PdPt2Be3 [P-3m1] by r2SCAN meta-GGA => Im ε_inter at ħω = 0.5 eV 53, Im ε_inter at ħω = 0.75 eV 26, Im ε_inter at ħω = 1 eV 18, Im ε_inter at ħω = 1.25 eV 14, Im ε_inter at ħω = 1.5 eV 14, Im ε_inter at ħω = 2 eV 12
LaRh5As2 [Immm, No. 71] by r2SCAN meta-GGA => Im ε_inter at ħω = 3 eV 14, Im ε_inter at ħω = 5 eV 7.6
Sc5Cu4Au [P4/mmm, No. 123] by r2SCAN meta-GGA => Im ε_inter at ħω = 0.5 eV 82, Im ε_inter at ħω = 0.75 eV 31, Im ε_inter at ħω = 1 eV 13, Im ε_inter at ħω = 1.25 eV 7.5, Im ε_inter at ħω = 1.5 eV 6.7, Im ε_inter at ħω = 2 eV 6.0
PdCu5 [Amm2] by r2SCAN meta-GGA => Im ε_inter at ħω = 3 eV 8.6, Im ε_inter at ħω = 5 eV 5.7
Y3ZnGa2 [P-3m1, No. 164] by r2SCAN meta-GGA => Im ε_inter at ħω = 0.5 eV 17, Im ε_inter at ħω = 0.75 eV 7.2, Im ε_inter at ħω = 1 eV 15, Im ε_inter at ħω = 1.25 eV 26, Im ε_inter at ħω = 1.5 eV 34, Im ε_inter at ħω = 2 eV 27
La2Pt4AgP3 [P-4m2, No. 115] by r2SCAN meta-GGA => Im ε_inter at ħω = 3 eV 16, Im ε_inter at ħω = 5 eV 7.7
LaPt6B2 [P6/mmm, No. 191] by r2SCAN meta-GGA => Im ε_inter at ħω = 3 eV 12, Im ε_inter at ħω = 5 eV 8.8
HfNiRhPd [Pmmm, No. 47] by r2SCAN meta-GGA => Im ε_inter at ħω = 0.5 eV 19, Im ε_inter at ħω = 0.75 eV 22, Im ε_inter at ħω = 1 eV 21, Im ε_inter at ħω = 1.25 eV 14, Im ε_inter at ħω = 1.5 eV 16, Im ε_inter at ħω = 2 eV 25